{"formula": "a-In-Ga-O (cation ratio In:Ga = 1:5)", "case": "O atom (bonded to 1 In and 2 Ga; 2.56 Å from the defect) at an O vacancy (charge 0; the missing O was bonded to 1 In and 2 Ga; nearest metals Ga at 1.3 Å, Ga at 1.4 Å, In at 2.6 Å, Ga at 3.3 Å and In at 3.7 Å)", "xc": "DFT (r2SCAN)", "remark": "not checked against measurements; a learned potential made the glass; with the core hole its sign may differ", "O 1s binding energy shift without final-state effects, relative to the O average in the defect-free film [eV]": 0.00, "initial-state O 1s core-level binding energy shift relative to the same atom in the defect-free structure [eV]": 0.12}
{"formula": "amorphous In-Ga oxide (In:Ga = 3:1)", "case": "O atom (bonded to 3 In and 1 Ga; 3.00 Å from the defect) at interstitial H (charge -1; as a hydroxyl; nearest metals In at 2.6 Å, In at 2.6 Å, In at 2.7 Å, In at 2.7 Å and In at 3.1 Å)", "xc": "DFT (r2SCAN)", "remark": "not checked against measurements; a learned potential made the glass; metals trap two of the electrons, and in HSE06 such forms are almost never as stable as charge +1; includes a lasting rearrangement of the glass; without the cell's charged background, about 0.2 eV higher per unit of positive charge; with the core hole its sign may differ", "O 1s binding energy shift without final-state effects, relative to the O average in the defect-free film [eV]": 0.25, "initial-state O 1s core-level binding energy shift relative to the same atom in the defect-free structure [eV]": 0.08}
{"formula": "amorphous In-Zn oxide (In:Zn = 1:2)", "case": "O atom (bonded to 2 In and 2 Zn; 3.28 Å from the defect) at an O vacancy (charge 0; the missing O was bonded to 2 In and 1 Zn; nearest metals In at 1.6 Å, Zn at 1.6 Å, In at 2.1 Å, Zn at 2.9 Å and Zn at 3.2 Å)", "xc": "DFT (r2SCAN)", "remark": "not checked against measurements; a learned potential made the glass; with the core hole its sign may differ", "O 1s binding energy shift without final-state effects, relative to the O average in the defect-free film [eV]": -0.47, "initial-state O 1s core-level binding energy shift relative to the same atom in the defect-free structure [eV]": -0.01}
{"formula": "amorphous Ga-Zn oxide (Ga:Zn = 5:1)", "case": "O atom (bonded to 3 Ga and 1 Zn; to 2 Ga and 1 Zn without the defect; 3.60 Å from the defect) at interstitial H (charge -1; as a hydroxyl; nearest metals Ga at 2.2 Å, Zn at 2.5 Å, Ga at 2.5 Å, Ga at 2.7 Å and Ga at 3.1 Å)", "xc": "DFT (r2SCAN)", "remark": "not checked against measurements; a learned potential made the glass; metals trap two of the electrons; includes a lasting rearrangement of the glass; without the cell's charged background, about 0.2 eV higher per unit of positive charge; with the core hole its sign may differ", "O 1s binding energy shift without final-state effects, relative to the O average in the defect-free film [eV]": -0.61, "initial-state O 1s core-level binding energy shift relative to the same atom in the defect-free structure [eV]": -0.18}
{"formula": "amorphous In-Zn oxide (In:Zn = 2:1)", "case": "O atom (bonded to 4 In; 2.67 Å from the defect) at an O vacancy with one H 2.5 Å away (charge -1; as H on metal; the missing O was bonded to 4 In; the metals nearest to the vacant site are In at 1.6 Å, In at 1.9 Å, In at 2.4 Å, In at 2.6 Å and Zn at 3.6 Å)", "xc": "DFT (r2SCAN)", "remark": "not checked against measurements; a learned potential made the glass; it may ionize in a larger cell; metals trap two of the electrons, and in HSE06 such forms are almost never as stable as charge +1; without the cell's charged background, about 0.2 eV higher per unit of positive charge; with the core hole its sign may differ", "O 1s binding energy shift without final-state effects, relative to the O average in the defect-free film [eV]": -0.24, "initial-state O 1s core-level binding energy shift relative to the same atom in the defect-free structure [eV]": 0.15}
{"formula": "a-Ga-Zn-O (cation ratio Ga:Zn = 2:1)", "case": "O atom (bonded to 1 Ga and 2 Zn; 3.53 Å from the defect) at an O vacancy holding two H (charge +2; as one H on metal and a hydroxyl; the missing O was bonded to 2 Ga and 2 Zn; nearest metals Ga at 1.7 Å, Ga at 2.3 Å, Zn at 2.4 Å, Zn at 2.5 Å and Ga at 3.5 Å)", "xc": "DFT (r2SCAN)", "remark": "not checked against measurements; a learned potential made the glass; without the cell's charged background, about 0.2 eV higher per unit of positive charge; with the core hole its sign may differ", "O 1s binding energy shift without final-state effects, relative to the O average in the defect-free film [eV]": -0.55, "initial-state O 1s core-level binding energy shift relative to the same atom in the defect-free structure [eV]": 0.05}
{"formula": "amorphous mixed oxide of indium, gallium and zinc in the atomic proportions 5:1:6", "case": "O atom (bonded to 2 In and 2 Zn; 3.27 Å from the defect) at an O vacancy holding one H (charge -1; as H on metal; the missing O was bonded to 1 In and 2 Zn; nearest metals Zn at 1.9 Å, Zn at 2.0 Å, In at 2.4 Å, In at 2.7 Å and Zn at 2.8 Å)", "xc": "DFT (r2SCAN)", "remark": "not checked against measurements; a learned potential made the glass; metals trap two of the electrons, and in HSE06 such forms are almost never as stable as charge +1; without the cell's charged background, about 0.2 eV higher per unit of positive charge; with the core hole its sign may differ", "O 1s binding energy shift without final-state effects, relative to the O average in the defect-free film [eV]": -0.11, "initial-state O 1s core-level binding energy shift relative to the same atom in the defect-free structure [eV]": -0.15}
{"formula": "amorphous mixed oxide of indium, gallium and zinc in the atomic proportions 2:1:2", "case": "O atom (bonded to 2 Ga and 1 Zn; 2.60 Å from the defect) at interstitial H (charge -1; as H on metal; nearest metals Ga at 1.7 Å, In at 1.8 Å, Zn at 3.0 Å, In at 3.0 Å and Zn at 3.1 Å)", "xc": "DFT (r2SCAN)", "remark": "not checked against measurements; a learned potential made the glass; usually not the lowest form at this charge; includes a lasting rearrangement of the glass; without the cell's charged background, about 0.2 eV higher per unit of positive charge; with the core hole its sign may differ", "O 1s binding energy shift without final-state effects, relative to the O average in the defect-free film [eV]": -0.21, "initial-state O 1s core-level binding energy shift relative to the same atom in the defect-free structure [eV]": -0.20}